Within r2SCAN, a neutral Ta vacancy (next to 6 Ir, 5 Si, 2 Ta and 2 Zr) in monoclinic ZrTa3Ir4Si4 (Pm, No. 6) (24-atom host supercell) is found to have an average outward movement of the atoms coordinating the defect site of -0.021 Å and a largest host-atom relaxation distance of 0.169 Å.

A neutral Li vacancy in Na2Li2ZrO4 (C2/m) (27-atom cell) was studied in r2SCAN, where its average outward movement of the atoms coordinating the defect site equals 0.127 Å and its largest host-atom relaxation distance equals 0.164 Å.

A neutral O vacancy (site 3 of 5) in orthorhombic MgHf2O5 (Cmc21, No. 36) (32-atom host supercell) was studied in HSE06, where its average outward movement of the atoms coordinating the defect site equals -0.013 Å and its largest host-atom relaxation distance equals 0.055 Å.

Within r2SCAN, a neutral Ti antisite on the Ca site in cubic Ca6TiO8 (Fm-3m, No. 225) (30-atom host supercell) is found to have an average outward movement of the atoms coordinating the defect site of -0.129 Å and a largest host-atom relaxation distance of 0.158 Å.

Within r2SCAN, a neutral Sn-on-In antisite in Ag8In2Sn (P-1) (33-atom cell) is found to have an average outward movement of the atoms coordinating the defect site of 0.014 Å and a largest host-atom relaxation distance of 0.021 Å.

A neutral Au-on-V antisite in V2Pt9Au (P4/mmm) (24-atom cell) was studied in PBEsol, where its average outward movement of the atoms coordinating the defect site equals 0.050 Å and its largest host-atom relaxation distance equals 0.081 Å.

Within r2SCAN, a neutral Nb antisite on the K site (site 2 of 2) in trigonal K3TiNb2O9 (P-3m1, No. 164) (30-atom host supercell) is found to have an average outward movement of the atoms coordinating the defect site of -0.027 Å and a largest host-atom relaxation distance of 0.291 Å.

A neutral vanadium antisite on the Li site (next to 4 Li, 4 N and 2 V) in tetragonal lithium nitridovanadate (P42/nmc, No. 137) (48-atom host supercell) was studied in PBEsol, where its average outward movement of the atoms coordinating the defect site equals 0.008 Å and its largest host-atom relaxation distance equals 0.159 Å.

A neutral In vacancy in trigonal BaInGe (P3m1, No. 156) (27-atom host supercell) was studied in r2SCAN, where its average outward movement of the atoms coordinating the defect site equals -0.244 Å and its largest host-atom relaxation distance equals 0.699 Å.

A neutral Ga vacancy in VPtGa (I4mm) (27-atom cell) was studied in r2SCAN, where its average outward movement of the atoms coordinating the defect site equals -0.035 Å and its largest host-atom relaxation distance equals 0.122 Å.

Within PBEsol, a neutral Fe vacancy in FeCu4S4 (I-42m) (36-atom cell) is found to have an average outward movement of the atoms coordinating the defect site of 0.015 Å and a largest host-atom relaxation distance of 0.111 Å.

A neutral V vacancy in Zr3V2Ge3 (P63/mcm) (32-atom cell) was studied in r2SCAN, where its average outward movement of the atoms coordinating the defect site equals 0.023 Å and its largest host-atom relaxation distance equals 0.026 Å.